orthorhombic Si<sub>2</sub>N<sub>2</sub>O in #36, substitutional Fe impurity at the Si site, charge -1, spin 5/2, about C1 symmetry, nucleus: Si with 1 O at 1.63 Å and 3 N at 1.67 to 1.74 Å, 2.98 Å from the atom with the most spin, mean of 2 alike by DFT-HSE06 → N↑ − N↓ in the atom's Voronoi cell 0.014 electrons, N<sub>s</sub>↑ − N<sub>s</sub>↓ in the atom's PAW sphere 0.002 electrons, p-orbital spin population in the atom's PAW sphere 0.004 electrons, atomic d spin population ρ<sub>d</sub> (PAW sphere) 0.005 electrons
Ru in P63/mmc, Sb on Ru's site at the top of the slip by 1/3[1-100] on (0001) by PBEsol on r²SCAN geometries (remark: not checked against measurements; the reference site may not be converged) → segregation energy at the site closest to the fault plane (negative = bound) -0.805 eV
hexagonal YCuAl in #189, r2SCAN-relaxed structure by r²SCAN + spin-orbit coupling + Boltzmann transport with a constant mean free path (remark: the same calculation in r2SCAN missed its lab check) → single-band carrier concentration at 295 K from the absolute value of the mean R<sub>H</sub> 5.36 ×10²² cm⁻³, μ<sub>Hall</sub>/ℓ (T = 295 K, MFP ℓ in nm) 0.796 cm²/(V s)
CHCCHC adsorbate on the Si termination of HfSi(210) (axis convention b < c < a) by rev-vdW-DF2 → shortest C–Si bond length between adsorbate and surface 1.88 angstrom, shortest C–Hf bond length between adsorbate and surface 2.20 angstrom, length of the longest C-C bond within the adsorbed species 1.44 angstrom, C–H bond length in the adsorbate 1.10 angstrom